DFT results

According to r2SCAN molecular dynamics, one impact of a neutral 50 eV Ar atom on Cl-passivated 2×1 Si(100) surface with each dimer atom capped by a single Cl (incident along the normal, aimed at a point 0.1 Å from the highest atom, which is Cl, on a line that passes 0.10 Å from Cl 1.9 Å above the top and 0.67 Å from Si at the top, slab at 0 K, depths below the host's highest atom, negative above it) (remark: one trajectory, not a mean) has a projectile depth position (t = 0.8 fs) of -5.61 Å, a projectile depth position (t = 5 fs) of -4.96 Å, a projectile depth position (t = 9.2 fs) of -4.31 Å, a projectile depth position (t = 13.5 fs) of -3.66 Å, a projectile depth position (t = 18.8 fs) of -3.05 Å and a projectile depth position (t = 20.1 fs) of -2.96 Å.